First-principles data

r2SCAN predicts that CaNi₅Sb₃ [Cmcm, orthorhombic] has a ρλ along the worst axis of 28.6 ×10⁻¹⁶ Ω m².